DFT results

| Compound | Symmetry | System | Functional | Remark | Result |
|---|---|---|---|---|---|
| Zr2Te3 | R-3 | +0.5% uniaxial strain along [0001] | PBEsol | - | density of states within about 0.2 eV of the Fermi level 0.473 states/eV per atom; energy relative to the unstrained cell 0.064 meV/atom; uniaxial stress, positive in tension 0.305 GPa |
| MnP-type PdSi | Pnma | +2.4% biaxial strain in the (010) plane, other dimensions held | PBE | - | density of states within about 0.2 eV of the Fermi level 0.289 states/eV per atom |
| Co3NiCu2 | Cm | - | PBE | - | density of states within about 0.2 eV of the Fermi level 1.010 states/eV per atom; spin polarisation near the Fermi level -67.43 %; largest spin moment on one atom 1.675 μB |
| ZrW2 | Fd-3m | -3.6% biaxial strain in the (001) plane, other dimensions held | PW91 | - | density of states within about 0.2 eV of the Fermi level 0.455 states/eV per atom; energy relative to the unstrained cell 81.25 meV/atom; mean in-plane stress, positive in tension -21.02 GPa |
| layered LiTiS2 | P-3m1 | - | r2SCAN | - | density of states within about 0.2 eV of the Fermi level 0.460 states/eV per atom; mean Fermi velocity 4.099 10⁵ m/s |
| CrTaSe4 | Cmmm | - | PBE | - | density of states within about 0.2 eV of the Fermi level 0.417 states/eV per atom; spin polarisation near the Fermi level 55.83 %; largest spin moment on one atom 2.563 μB |
| Ta6AlSi | Pm-3 | - | r2SCAN | - | density of states within about 0.2 eV of the Fermi level 1.200 states/eV per atom |
| Cs4Sb3Br3 | Cm | - | SCAN | - | density of states within about 0.2 eV of the Fermi level 0.539 states/eV per atom |
| Y2MnCoO6 | P-6m2 | +2% biaxial strain in the (11-20) plane | PBEsol | not the ground state | density of states within about 0.2 eV of the Fermi level 0.421 states/eV per atom; spin polarisation near the Fermi level -68.80 %; largest spin moment on one atom 3.042 μB; energy relative to the unstrained cell 7.690 meV/atom; mean in-plane stress, positive in tension 5.134 GPa |
| SiSn | Cm | -0.75% biaxial strain in the (001) plane | r2SCAN | - | density of states within about 0.2 eV of the Fermi level 0.031 states/eV per atom; energy relative to the unstrained cell 1.204 meV/atom; mean in-plane stress, positive in tension -0.960 GPa |
| Heusler AuCuZn2 | - | +1% uniaxial strain along [111] | PBE | - | density of states within about 0.2 eV of the Fermi level 0.246 states/eV per atom; mean Fermi velocity 13.57 10⁵ m/s |
| Hf2NbCN2 | I4mm | on the lattice of Hf2ZrCN2 | LDA | - | density of states within about 0.2 eV of the Fermi level 0.306 states/eV per atom |
| Co2PtNiSi4 | Pm | +2.4% uniaxial strain along [010] | PBEsol | - | density of states within about 0.2 eV of the Fermi level 0.207 states/eV per atom; energy relative to the unstrained cell 2.639 meV/atom; uniaxial stress, positive in tension 3.447 GPa |
| CuBi2S4 | - | 2D sheet | r2SCAN | - | density of states within about 0.2 eV of the Fermi level 0.519 states/eV per atom |
| NaPb | P4/mmm | - | rSCAN | - | density of states within about 0.2 eV of the Fermi level 0.426 states/eV per atom |
| MoP | P-6m2 | - | PBE | - | density of states within about 0.2 eV of the Fermi level 0.409 states/eV per atom; mean Fermi velocity 5.987 10⁵ m/s |
| MgNiZn | Imma | - | PBE | - | density of states within about 0.2 eV of the Fermi level 0.437 states/eV per atom |
| KBaTi2O6 | P4/mmm | +2.4% biaxial strain in the (001) plane, other dimensions held | LDA | - | density of states within about 0.2 eV of the Fermi level 0.499 states/eV per atom; energy relative to the unstrained cell 16.65 meV/atom; mean in-plane stress, positive in tension 9.098 GPa |
| Fe5Ni | Cmmm | -1.5% biaxial strain in the (001) plane | PBE | - | density of states within about 0.2 eV of the Fermi level 0.877 states/eV per atom; spin polarisation near the Fermi level -49.66 %; largest spin moment on one atom 2.602 μB; energy relative to the unstrained cell 6.076 meV/atom; mean in-plane stress, positive in tension -5.300 GPa |
| Ba2SrSi6 | P-3m1 | +1.5% biaxial strain in the (10-10) plane, other dimensions held | PBEsol | - | density of states within about 0.2 eV of the Fermi level 0.299 states/eV per atom; energy relative to the unstrained cell 4.019 meV/atom; mean in-plane stress, positive in tension 1.810 GPa |
| Na3In | I4/mmm | at 2 GPa | PBE | - | density of states within about 0.2 eV of the Fermi level 0.512 states/eV per atom; mean Fermi velocity 6.028 10⁵ m/s |
| MnFe | Pm-3m | - | optB86b-vdW | - | density of states within about 0.2 eV of the Fermi level 1.150 states/eV per atom; mean Fermi velocity 3.073 10⁵ m/s; spin polarisation near the Fermi level 51.65 %; largest spin moment on one atom 1.611 μB |
| GeNiSi | F-43m | +2% biaxial strain in the (001) plane | RPBE | - | density of states within about 0.2 eV of the Fermi level 0.357 states/eV per atom; mean Fermi velocity 7.419 10⁵ m/s; energy relative to the unstrained cell 4.774 meV/atom; mean in-plane stress, positive in tension 2.586 GPa |
| Ga2Ru | P4/mmm | - | rSCAN | - | density of states within about 0.2 eV of the Fermi level 0.338 states/eV per atom; mean Fermi velocity 9.030 10⁵ m/s |